First-principles data

r2SCAN predicts that Be₇CdS₅Se₃ in P3m1 has a lowest optical phonon at the zone centre (negative if imaginary) of 38.57 cm⁻¹, a mean electronic relative permittivity of 5.317, a long-wavelength refractive index (mean over directions) of 2.306 and a birefringence (extraordinary less ordinary index) of 0.050.
SevenNet-l3i5 (machine-learned potential) predicts that AlPdSb in F4̄3m has a lowest optical phonon at the zone centre (negative if imaginary) of 145.7 cm⁻¹.
r2SCAN gives Ir4P4TeSe3 in R3 (on the lattice of Ir4As4TeSe3) a lowest optical phonon at the zone centre (negative if imaginary) of 112.3 cm⁻¹.
r2SCAN gives ZnAg₄La in Cmmm a lowest optical phonon at the zone centre (negative if imaginary) of 12.89 cm⁻¹.
SevenNet-l3i5 (machine-learned potential) gives AgPdSrK in Amm2 a lowest optical phonon at the zone centre (negative if imaginary) of 59.83 cm⁻¹.
PBEsol predicts that Pd5Ag3 in Cmmm (+1.6% uniaxial strain along [010], other dimensions held) has a lowest optical phonon at the zone centre (negative if imaginary) of 91.06 cm⁻¹.
PBEsol gives A15 V3Ir in Pm-3n (-1.5% uniaxial strain along [001]) a lowest optical phonon at the zone centre (negative if imaginary) of 136.2 cm⁻¹.
PET-OMAD-S+D3(BJ) (machine-learned potential) predicts that NOClF₄ in I4cm (3 GPa) has a lowest optical phonon at the zone centre (negative if imaginary) of 74.61 cm⁻¹.